First-principles data

According to HSE06 on r²SCAN geometries, an O atom (bonded to 3 Ga; to 2 Ga and 1 Zn without the defect; 3.89 Å from the defect) at interstitial H (charge +1; as a hydroxyl; nearest metals Zn at 2.4 Å, Zn at 2.4 Å, Ga at 2.7 Å, In at 2.9 Å and Zn at 3.4 Å) in InGaZnO₄ in a low-density amorphous state at 4.75 g/cm³ (remark: such values missed their lab check; a learned potential made the glass; the sign means little, as η is near 1) has a nuclear quadrupole coupling constant C_Q of ¹⁷O of -5.22 MHz.